First-principles data

(010)-oriented AgCuGeSe₃ surface (Cm, No. 8), 6.2 Å thin film | MACE-MPA-0 (machine-learned potential) | surface energy: 0.27 J/m²
Ti₄O₅ (I4/m, No. 87) | r2SCAN+D3(BJ)-ATM | N(E) within ~0.2 eV of E_F: 0.411 states/eV per atom
SnGe2Si3N8 (C2), In substituting for Si (site 2 of 2), 1 in 6 | DFT-r2SCAN (remark: doubtful) | ΔE_sub: 4.63 eV
(111)-oriented cubic CdF₂ surface, 12.5 Å thin film | WC | calculated electronic band gap: 3.07 eV; vs experiment: bulk CdF2 (Fm-3m): band gap 8.0 eV (approximate value)